DFT results

| Formula | System | Functional | Remark | ΔEB(Ga 1s, initial state) with respect to the pristine-film Ga average [eV] | Initial-state gallium 1s core-electron binding energy minus that of the same atom without the defect [eV] |
|---|---|---|---|---|---|
| amorphous Ga-Zn oxide (Ga:Zn = 5:1) | Ga atom (with a share of the trapped electrons; neighbours O at 1.87, 1.97 and 2.02 Å; nearest metal Ga at 2.54 Å; 1.78 Å from the defect) at an O vacancy holding one H (charge -1; as H on metal; the missing O was bonded to 2 Ga and 1 Zn; nearest metals Ga at 1.4 Å, Ga at 1.8 Å, Zn at 2.8 Å, Ga at 3.2 Å and Ga at 3.3 Å) | DFT-r2SCAN | not checked against measurements; a learned potential made the glass; metals trap two of the electrons; without the cell's charged background, about 0.2 eV higher per unit of positive charge; with the core hole its sign may differ | 0.04 | 0.07 |
| amorphous oxide with a metal composition of In:Ga:Zn = 1:3:2 | Ga atom (with a share of the trapped electrons; neighbours O at 1.88, 1.95 and 1.98 Å; nearest metal Ga at 2.52 Å; 1.64 Å from the defect) at an O vacancy holding one H (charge -1; as H on metal; the missing O was bonded to 2 Ga and 1 Zn; nearest metals Ga at 1.5 Å, Ga at 1.6 Å, Zn at 2.0 Å, Ga at 3.5 Å and Zn at 3.5 Å) | DFT-r2SCAN | not checked against measurements; a learned potential made the glass; metals trap two of the electrons, and in HSE06 such forms are almost never as stable as charge +1; without the cell's charged background, about 0.2 eV higher per unit of positive charge; with the core hole its sign may differ | 0.08 | -0.33 |
| non-crystalline In-Ga oxide of metal composition In:Ga = 1:2 | Ga atom (bonded to 5 O; 3.82 Å from the defect) at interstitial H (charge +1; as a hydroxyl; nearest metals Ga at 2.5 Å, Ga at 2.7 Å, Ga at 2.7 Å, In at 2.7 Å and Ga at 3.3 Å) | DFT-r2SCAN | not checked against measurements; a learned potential made the glass; without the cell's charged background, about 0.2 eV higher per unit of positive charge; with the core hole its sign may differ | -0.38 | 0.06 |
| amorphous oxide with a metal composition of In:Ga:Zn = 3:2:1 | Ga atom (bonded to 4 O; 3.26 Å from the defect) at an O vacancy with two H 2.1 and 4.1 Å away (charge +2; as one H on metal and a hydroxyl; the missing O was bonded to 1 In and 2 Ga; the metals nearest to the vacant site are Ga at 2.4 Å, In at 2.5 Å, Ga at 2.6 Å, In at 3.2 Å and In at 3.3 Å) | DFT-r2SCAN | not checked against measurements; a learned potential made the glass; without the cell's charged background, about 0.2 eV higher per unit of positive charge; with the core hole its sign may differ | 0.55 | 0.30 |
| non-crystalline Ga-Zn oxide of metal composition Ga:Zn = 2:1 | Ga atom (bonded to 4 O; 3.96 Å from the defect) at an O vacancy (charge +2; the missing O was bonded to 2 Ga and 1 Zn; nearest metals Ga at 2.3 Å, Zn at 2.3 Å, Ga at 2.4 Å, Ga at 3.1 Å and Ga at 3.4 Å) | DFT-r2SCAN | not checked against measurements; a learned potential made the glass; without the cell's charged background, about 0.2 eV higher per unit of positive charge; with the core hole its sign may differ | 0.15 | 0.31 |
| amorphous oxide with a metal composition of In:Ga:Zn = 2:3:1 | Ga atom (bonded to 4 O; 3.61 Å from the defect) at an O vacancy holding two H (charge 0; as two H on metals; the missing O was bonded to 1 In and 2 Ga; nearest metals In at 1.9 Å, Ga at 2.0 Å, Ga at 2.5 Å, Ga at 3.2 Å and Ga at 3.6 Å) | DFT-r2SCAN | not checked against measurements; a learned potential made the glass; includes a lasting rearrangement of the glass; with the core hole its sign may differ | 0.07 | -0.26 |
| non-crystalline In-Ga oxide of metal composition In:Ga = 1:1 | Ga atom (bonded to 5 O; 3.55 Å from the defect) at an O vacancy (charge +2; the missing O was bonded to 2 In and 1 Ga; nearest metals In at 1.9 Å, In at 2.3 Å, Ga at 2.6 Å, Ga at 3.1 Å and In at 3.2 Å) | DFT-r2SCAN | not checked against measurements; a learned potential made the glass; without the cell's charged background, about 0.2 eV higher per unit of positive charge; with the core hole its sign may differ | -0.26 | 0.02 |
| Ga2O3 in the amorphous state | Ga atom (bonded to 4 O; 3.85 Å from the defect) at an O vacancy holding one H (charge +1; as H on metal; the missing O was bonded to 3 Ga; nearest metals Ga at 1.9 Å, Ga at 1.9 Å, Ga at 2.2 Å, Ga at 3.2 Å and Ga at 3.4 Å) | DFT-r2SCAN | not checked against measurements; a learned potential made the glass; without the cell's charged background, about 0.2 eV higher per unit of positive charge; with the core hole its sign may differ | -0.20 | -0.03 |
| amorphous In-Ga-Zn oxide (In:Ga:Zn = 5:1:3) | Ga atom (bonded to 4 O; 2.49 Å from the defect) at interstitial H (charge +1; as a hydroxyl; nearest metals Ga at 2.5 Å, In at 2.6 Å, In at 2.6 Å, In at 2.9 Å and In at 3.1 Å) | DFT-r2SCAN | not checked against measurements; a learned potential made the glass; without the cell's charged background, about 0.2 eV higher per unit of positive charge; with the core hole its sign may differ | 0.34 | 0.19 |
| amorphous oxide with a metal composition of In:Ga:Zn = 3:1:1 | Ga atom (bonded to 4 O; 2.87 Å from the defect) at interstitial H (charge -1; as H on metal; nearest metals In at 1.9 Å, In at 2.0 Å, Zn at 2.7 Å, Ga at 2.9 Å and In at 3.4 Å) | DFT-r2SCAN | not checked against measurements; a learned potential made the glass; usually not the lowest form at this charge; without the cell's charged background, about 0.2 eV higher per unit of positive charge; with the core hole its sign may differ | 0.13 | 0.22 |
| amorphous In-Ga-Zn oxide (In:Ga:Zn = 4:1:1) | Ga atom (with a share of the trapped electrons; neighbours O at 1.87, 1.88 and 1.96 Å; nearest metal Zn at 2.49 Å; 1.74 Å from the defect) at an O vacancy (charge 0; the missing O was bonded to 2 In, 1 Ga and 1 Zn; nearest metals Zn at 1.7 Å, Ga at 1.7 Å, In at 2.4 Å, In at 2.4 Å and Ga at 3.3 Å) | DFT-r2SCAN | not checked against measurements; a learned potential made the glass; with the core hole its sign may differ | 0.11 | 0.17 |
| non-crystalline In-Ga oxide of metal composition In:Ga = 3:1 | Ga atom (bonded to 4 O; 3.68 Å from the defect) at an O vacancy holding one H (charge -1; as H on metal; the missing O was bonded to 3 In and 1 Ga; nearest metals In at 2.1 Å, In at 2.2 Å, Ga at 2.5 Å, In at 2.7 Å and In at 3.6 Å) | DFT-r2SCAN | not checked against measurements; a learned potential made the glass; it may ionize in a larger cell; metals trap two of the electrons, and in HSE06 such forms are almost never as stable as charge +1; without the cell's charged background, about 0.2 eV higher per unit of positive charge; with the core hole its sign may differ | 0.14 | -0.05 |
| non-crystalline Ga-Zn oxide of metal composition Ga:Zn = 1:2 | Ga atom (bonded to 4 O; 2.63 Å from the defect) at an O vacancy holding two H (charge +2; as one H on metal and a hydroxyl; the missing O was bonded to 4 Zn; nearest metals Zn at 1.8 Å, Zn at 1.9 Å, Zn at 2.1 Å, Zn at 2.4 Å and Zn at 3.4 Å) | DFT-r2SCAN | not checked against measurements; a learned potential made the glass; without the cell's charged background, about 0.2 eV higher per unit of positive charge; with the core hole its sign may differ | 0.10 | -0.01 |
| non-crystalline In-Ga oxide of metal composition In:Ga = 1:5 | Ga atom (bonded to 5 O; to 4 O without the defect; 3.81 Å from the defect) at an O vacancy with one H 2.9 Å away (charge -1; as H on metal; the missing O was bonded to 4 Ga; the metals nearest to the vacant site are Ga at 1.4 Å, Ga at 1.5 Å, Ga at 2.4 Å, Ga at 3.5 Å and Ga at 3.8 Å) | DFT-r2SCAN | not checked against measurements; a learned potential made the glass; metals trap two of the electrons, and in HSE06 such forms are almost never as stable as charge +1; without the cell's charged background, about 0.2 eV higher per unit of positive charge; with the core hole its sign may differ | -0.49 | -0.29 |
| non-crystalline Ga-Zn oxide of metal composition Ga:Zn = 1:5 | Ga atom (bonded to 4 O; 2.85 Å from the defect) at an O vacancy (charge +2; the missing O was bonded to 2 Ga and 1 Zn; nearest metals Zn at 2.3 Å, Ga at 2.9 Å, Ga at 2.9 Å, Zn at 3.0 Å and Zn at 3.2 Å) | DFT-r2SCAN | not checked against measurements; a learned potential made the glass; includes a lasting rearrangement of the glass; without the cell's charged background, about 0.2 eV higher per unit of positive charge; with the core hole its sign may differ | 0.67 | 0.65 |
| amorphous oxide with a metal composition of In:Ga:Zn = 1:1:2 | Ga atom (bonded to 4 O; 3.63 Å from the defect) at an O vacancy (charge +2; the missing O was bonded to 4 Zn; nearest metals Zn at 2.2 Å, Zn at 2.5 Å, Zn at 2.6 Å, Ga at 3.3 Å and Ga at 3.6 Å) | DFT-r2SCAN | not checked against measurements; a learned potential made the glass; without the cell's charged background, about 0.2 eV higher per unit of positive charge; with the core hole its sign may differ | -0.32 | 0.07 |